Calculated properties

* Al4PtSi [R-3m]: r2SCAN near-Fermi-level density of states (DOS, window half-width ≈ 0.4 eV) 0.310 states/eV per atom
* AlPdMg4(100) surface [I422], 16.8 Å thin film: PBEsol electron work function 3.53 eV
* BiAg4Sr2Sb3 [P-4m2], Pb dopant on a Sb site (4-fold site), sublattice concentration 1/12: HSE06 (remark: doubtful) ΔE_sub 0.07 eV
* V2WSi6 [C222]: HSE06 near-Fermi-level density of states (DOS, window half-width ≈ 0.4 eV) 0.276 states/eV per atom
* La2Te3 (lanthanum(III) telluride) [Fddd]: PBEsol V/N 39.8 Å3/atom
* CuNiSrSi(11-20) surface [R3m], 6.1 Å thin film: r2SCAN electron work function 3.37 eV
* CaYSeS [R3m], (11-20) surface, 9.9 Å film: HSE06 (remark: doubtful: it includes the strain energy of another functional's geometry) surface energy σ 0.95 J/m^2
* InCaCsBr6 [P312], Rb dopant on a Cs site, sublattice concentration 1/6: PET-OMat-S (machine-learned potential) ΔE_sub 0.19 eV
* In6TeO12 [R-3], S dopant on an O site (2-fold site), 4.17% S substitution: TASK photon energy at which the absorption coefficient reaches 10 μm⁻¹ 4.068 eV, reflectivity R(λ = 589 nm) 10.94 %, real refractive index (589 nm) 1.989, k at 589 nm 0.000, real refractive index (193 nm) 2.127, k at 193 nm 0.479
* Cu4O3 [I41/amd], N dopant on an O site (site 1 of 2), 16.7% N substitution: r2SCAN+D3(BJ) near-Fermi-level density of states (DOS, window half-width ≈ 0.4 eV) 0.319 states/eV per atom, spin polarization near EF 30.54 %, total spin magnetic moment of the cell 2.13 μ_B, maximum site-projected spin moment 0.339 μ_B
* AuCo2Si4 [R-3m], Li dopant on an Au site, sublattice concentration 1/4: r2SCAN near-Fermi-level density of states (DOS, window half-width ≈ 0.4 eV) 0.369 states/eV per atom
* Al2Ga6N3As5 [P1], neutral N vacancy (site 1 of 3), 32-atom supercell, referenced to the pure elements: mBEEF (remark: doubtful: it includes the strain energy of another functional's geometry) defect formation energy 1.75 eV